When the (331) surface of Co2VGa [Fm-3m] is calculated with r2SCAN meta-GGA, the work function is 4.2 eV.
When the (301) surface of Ag8Se [I4/mmm] is calculated with r2SCAN+rVV10, the work function is 4.6 eV.
We ran r2SCAN meta-GGA on the (10-12) surface of hexagonal Ge1 N1 V2 [#194] and found that its work function is 4.0 eV.
We ran r2SCAN+rVV10 on the (102) surface of Cu2SeCl [I-42d] and found that its work function is 5.6 eV.
When the (11-22) surface of hexagonal Al1 Ir3 Pr2 [#194] is calculated with r2SCAN meta-GGA, the work function is 3.4 eV.
When the (001) surface of monoclinic Ba1 Ge2 Li3 [#12] is calculated with r2SCAN meta-GGA, the work function is 1.9 eV.
We ran r2SCAN+rVV10 on the (10-12) surface of In2Bi [P63/mmc] and found that its work function is 4.1 eV.
We ran r2SCAN meta-GGA on the (113) surface of Ni6AlGe [P4/mmm] and found that its work function is 4.7 eV.